Calculated properties

Crystal & Space group & System & Method & Remark & Result \\
\hline
Nb$_{2}$Fe & I4/mmm & - & PBEsol & - & N(E) within ~0.4 eV of E$_{F}$ 0.940 states/eV per atom; spin polarization P close to the Fermi level 27.57 %; maximum spin magnetic moment on a single atom 1.084 μ_B; magnetocrystalline anisotropy energy (positive for an easy axis) 0.004 meV atom⁻¹; magnetocrystalline anisotropy energy per unit volume (positive values favor an easy axis) 0.040 MJ/m³; M$_{orb}$ for the most magnetic atomic species 0.025 μ_B \\
HgCu$_{2}$SbSe$_{2}$S$_{2}$ & Cm & superlattice with 2/2 periodicity & r2SCAN & doubtful: the average over energy may be far from the value at the Fermi level itself, and can even change the other way & N(E) within ~0.4 eV of E$_{F}$ 0.354 states/eV per atom \\
YbPt$_{2}$As$_{2}$ & Fmmm & - & HSEsol & - & N(E) within ~0.4 eV of E$_{F}$ 0.374 states/eV per atom \\
WIr$_{2}$Ga & P4/mmm & - & HSE06 & - & N(E) within ~0.4 eV of E$_{F}$ 0.245 states/eV per atom \\